First-principles data

[PBEsol ΔSCF on r2SCAN+rVV10 geometries] pristine (0001) facet of β-phase Si3N4, surface Si atom (bonded to 3 N, and to F of the adsorbate; 0.2 Å below the adsorbate-free surface's top heavy atom; one of 3 alike) beside reacted WF6 (split into F4W (on N and Si) and 2 × F (on Si)), θ = 0.67 nm⁻² (remark: its lab check passed, but had no case like this; the surface is metastable, as it has a lower form; other products may be lower): Si 2p3/2 core-electron binding energy (CEBE) from the adsorbate-free substrate's vacuum level on a scale anchored to one measured line = 107.28 eV, Si 2p3/2 chemical shift referenced to the substrate's own Si 2p3/2 line = 0.56 eV
[PBEsol ΔSCF on r2SCAN+rVV10 geometries] H/Si0.5Ge0.5(100)-(2×1) with two H per dimer, one on each atom, surface Si atom (bonded to Si and Ge, and to 2 F of the adsorbate; 0.6 Å below the adsorbate-free surface's top heavy atom) beside reacted ClF3 (split into Cl (on Si) and 3 × F (on Si)), θ = 0.82 nm⁻² (remark: one random arrangement of the alloy; other products may be lower): Si 2p3/2 core-electron binding energy (CEBE) from the adsorbate-free substrate's vacuum level on a scale anchored to one measured line = 106.02 eV, Si 2p3/2 chemical shift referenced to the substrate's own Si 2p3/2 line = 1.93 eV
[r2SCAN ΔSCF on r2SCAN+rVV10 geometries] Si(100)(2×1) with 0.5 ML OH and 0.5 ML H paired on each dimer, with OH confined to one side of the row, surface Si atom (bonded to 3 Si, and to N of the adsorbate; 2.8 Å below the adsorbate-free surface's top heavy atom) beside reacted NF3 (split into N (on Si) and 3 × F (on Si)), θ = 0.85 nm⁻² (remark: other products may be lower): Si 2p3/2 core-electron binding energy (CEBE) from the adsorbate-free substrate's vacuum level on a scale anchored to one measured line = 104.24 eV, Si 2p3/2 chemical shift referenced to the substrate's own Si 2p3/2 line = 0.67 eV, initial-state contribution to the Si 2p3/2 core-level shift relative to the substrate peak = 0.43 eV, final-state term of ΔE_B(Si 2p3/2) relative to the substrate peak = 0.24 eV
[PBEsol ΔSCF on r2SCAN+rVV10 geometries] bare NiSi(010), in the setting Pnma, whose b is the shortest axis, surface Si atom (bonded to 4 Ni and Si, and to Cl of the adsorbate; 0.1 Å above the adsorbate-free surface's top heavy atom) beside adsorbed atomic Cl, coverage 0.89 per nm² (remark: its lab check passed, but had no case like this; the thin slab distorts; the surface is metastable, as it has a lower form): E_B(Si 2p3/2) (E_F = 0, calibrated to one experimental line) = 100.02 eV, Si 2p3/2 chemical shift referenced to the substrate's own Si 2p3/2 line = 0.25 eV
[HSE06 ΔSCF on r2SCAN+rVV10 geometries] dried amorphous SiO2 surface with strained, exposed Si and a free OH density of 1.4 nm⁻², surface Si atom (bonded to 3 O, and to 2 O of the adsorbate; 1.4 Å below the adsorbate-free surface's top heavy atom) beside reacted acetylacetone (enol) (split into C5H7O2 (on Si) and H (on O)), θ = 0.69 nm⁻² (remark: its lab check passed, but had no case like this; one small patch, and a learned potential made the glass; the surface is metastable, as it has a lower form; other products may be lower): Si 2p3/2 core-electron binding energy (CEBE) from the adsorbate-free substrate's vacuum level on a scale anchored to one measured line = 109.41 eV, Si 2p3/2 chemical shift referenced to the substrate's own Si 2p3/2 line = 0.56 eV
[r2SCAN ΔSCF on r2SCAN+rVV10 geometries] bare CoSi2(111), ending in a Si-Co-Si trilayer, surface Si atom (bonded to 3 Co and 3 Si, and to C of the adsorbate; level with the adsorbate-free surface's top heavy atom; one of 2 alike) beside reacted AlMe3 (split into CH3Al (on Co and Si) and 2 × CH3 (on Si)), coverage 0.91 per nm² (remark: its lab check passed, but had no case like this; other products may be lower): E_B(Si 2p3/2) (E_F = 0, calibrated to one experimental line) = 99.11 eV, Si 2p3/2 chemical shift referenced to the substrate's own Si 2p3/2 line = -0.28 eV, initial-state contribution to the Si 2p3/2 core-level shift relative to the substrate peak = -0.31 eV, final-state term of ΔE_B(Si 2p3/2) relative to the substrate peak = 0.03 eV
[r2SCAN ΔSCF on r2SCAN+rVV10 geometries] bare, unpassivated (100) MgO, Si atom (bonded to 4 Cl, and to O of the surface) of intact adsorbed SiCl4, θ = 0.71 nm⁻² (remark: its lab check passed, but had no case like this; a bond of the surface opens): Si 2p3/2 core-electron binding energy (CEBE) from the adsorbate-free substrate's vacuum level on a scale anchored to one measured line = 107.97 eV
[r2SCAN ΔSCF on r2SCAN+rVV10 geometries] amorphous Al2O3 with 7.2 F atoms/nm², Si atom (bonded to 4 F, and to O of the surface) of intact adsorbed SiF4, θ = 0.90 nm⁻² (remark: its lab check passed, but had no case like this; one small patch, and a learned potential made the glass; the surface is metastable, as it has a lower form; at best metastable, as a reacted form is lower; a bond of the surface opens): Si 2p3/2 core-electron binding energy (CEBE) from the adsorbate-free substrate's vacuum level on a scale anchored to one measured line = 111.14 eV
[PBEsol ΔSCF on r2SCAN+rVV10 geometries] bare, unpassivated (100) TiN, Si atom (in C4H12NSi; bonded to N and 2 C, and to Ti of the surface) of the adsorbed product of the step SiMe2(NMe2)2 → SiMe2(NMe2)* + NMe2*, θ = 0.86 nm⁻² (remark: its lab check passed, but had no case like this; the product may have lower forms; the hole is probably overscreened in this small cell): E_B(Si 2p3/2) (E_F = 0, calibrated to one experimental line) = 100.06 eV
[PBEsol ΔSCF on r2SCAN+rVV10 geometries] hydroxylated m-HfO2(-111) with terminal and bridging OH coverages of 2.3 and 2.3 nm⁻², Si atom (bonded to 3 O and C, and to O of the surface) of intact adsorbed (3-aminopropyl)triethoxysilane, θ = 0.76 nm⁻² (remark: its lab check passed, but had no case like this; partly dissociated, with a bond stretched by over 18%; a bond of the surface opens): Si 2p3/2 core-electron binding energy (CEBE) from the adsorbate-free substrate's vacuum level on a scale anchored to one measured line = 106.52 eV
[RPBE ΔSCF on r2SCAN+rVV10 geometries] (0001) face of ruthenium with 25% of its hcp hollows filled by oxygen in a 2×2 superstructure, Si atom (bonded to 2 H and 2 Cl) of intact adsorbed SiH2Cl2, θ = 0.99 nm⁻² (remark: its lab check passed, but had no case like this; at best metastable, as a reacted form is lower): E_B(Si 2p3/2) (E_F = 0, calibrated to one experimental line) = 101.88 eV
[r2SCAN ΔSCF on r2SCAN+rVV10 geometries] clean Cu(111) surface, Si atom (in Br3Si; bonded to 3 Br, and to 3 Cu of the surface) of reacted SiBr4 (split into Br3Si (on Cu) and Br (on Cu)), θ = 1.14 nm⁻² (remark: its lab check passed, but had no case like this; other products may be lower): E_B(Si 2p3/2) (E_F = 0, calibrated to one experimental line) = 101.34 eV